- trigonal Sr3P2 in P-3m1: LAK calculated band gap 2.0 eV
- Pb5O4S in P4/nmm: DD-r2SCANH with spin-orbit coupling excess of the least direct gap over the band gap by DD-r2SCANH 0.00 eV
- rhombohedral HfNCl in R-3m: r2SCAN+rVV10 formation energy -2.2 eV per atom
- Mg2Nb in P4/nmm: r²SCAN magnetic moment 0.0 μB per atom
- tetragonal MgZr5Cu2 in P4/mmm: r²SCAN density 6.31 g/cm³, energy above competing phases 70 meV/atom, cohesive energy 4.78 eV/atom, states at Fermi level 0.74 per eV per atom
- monoclinic YSc5Ni2 in P2_1/m: GGA-PBE formation energy -0.3 eV per atom
- IrSBr in C2/m: r2SCAN+rVV10 density 7.91 g/cm³, energy above competing phases 75 meV/atom, cohesive energy 4.44 eV/atom
- HgIn2Se4 in P3m1: r2SCAN+rVV10 magnetic moment 0.0 μB per atom
- trigonal LiIrS2 in P-3m1: r²SCAN magnetic moment 0.0 μB per atom
- BaCN2 in I4/mcm: HSE calculated band gap 3.9 eV
- K4TlI5 in C2221: GGA-PBE volume 46 Å³ per atom
- γ-LiBO2: BEEF-vdW formation energy -2.4 eV per atom; vs expt.: LiBO2 (P21/c): formation enthalpy = -2.6745 eV/atom (298.15 K)
- hexagonal Ta5Si3 in P6_3/mcm: GGA-PBE formation energy -0.5 eV per atom; vs expt.: Ta5Si3 (I4/mcm): formation enthalpy = -335 kJ/mol, or -0.434 eV/atom (298 K)
- Rb2Ti4O9 in C2/m: r2SCAN+rVV10 formation energy -3.2 eV per atom
- orthorhombic ScHf2B5C in Amm2: r²SCAN formation energy -0.9 eV per atom
- LaRhGe3 in I4mm: r²SCAN formation energy -0.8 eV per atom
- CeCo4B in P6/mmm, no spin: r²SCAN formation energy -0.1 eV per atom
- cubic MgCd2Tl in Fm-3m: r²SCAN formation energy 0.1 eV per atom
- cubic Ca2TiO4 in Fd-3m: HSE calculated least direct gap 5.85 eV
- tetragonal FeGa2Se4 in I-4: r2SCAN+rVV10 formation energy -0.6 eV per atom
- tetragonal CsAg5Te3 in P4_2/mnm: HSE calculated band gap 0.5 eV
- NaRhIrSb2 in P4/nmm: r²SCAN formation energy -0.4 eV per atom
- monoclinic TbS2 in P2_1/c: GGA-PBEsol volume 19 Å³ per atom
- KAu3S2 in P-3m1: HSEsol volume 27 Å³ per atom